amorphous indium gallium zinc oxide with an atomic ratio of In:Ga:Zn = 3:1:2, nearest metal to an H on metal at interstitial H (charge -1) by HSE06 on r2SCAN geometries (remark: such values missed their lab check, which had only other elements; a learned potential made the glass; some sites include a lasting rearrangement of the glass; most sites probably have a lower form) -> size of the quadrupole coupling C_Q of ¹¹⁵In (mean over 8 sites where that is In) 373 MHz, size of the quadrupole coupling C_Q of ¹¹⁵In (lowest of 8 sites where that is In) 211 MHz, size of the quadrupole coupling C_Q of ¹¹⁵In (highest of 8 sites where that is In) 606 MHz, scatter (1σ) of the size of the quadrupole coupling C_Q of ¹¹⁵In (over 8 sites where that is In) 137 MHz, size of the quadrupole coupling C_Q of ¹¹⁵In (mean over the 3 sites where it's bonded to 4 O and 1 H) 363 MHz, size of the quadrupole coupling C_Q of ¹¹⁵In (mean over the 5 sites where it's bonded to 5 O and 1 H) 379 MHz